DFT results

At the r²SCAN level, α-gallium fluoride shows a net moment of 0.00 μB/atom. According to r²SCAN, Pt3HgGa2 (space group P6/mmm, no. 191) has a net moment of 0.00 μB/atom. At the r2SCAN+rVV10 level, RbNa2Ag3As2 (space group R-3m, no. 166) shows a net moment of 0.00 μB/atom. At the HSE06+D3 level, thallium(I) telluride (Tl2Te) (space group P63/mmc, no. 194) shows a net moment of 0.00 μB/atom. According to r²SCAN, Cu6GeWS8 (space group F-43m, no. 216) has a net moment of 0.00 μB/atom. At the GGA-PBE level, Pt2ZnAl2Si (space group P-4m2, no. 115) shows a net moment of 0.00 μB/atom. At the r2SCAN+rVV10 level, Zr3Te2 (space group I4/mmm, no. 139) shows a net moment of 0.00 μB/atom. According to r²SCAN, CdPo (space group F-43m) has a net moment of 0.00 μB/atom.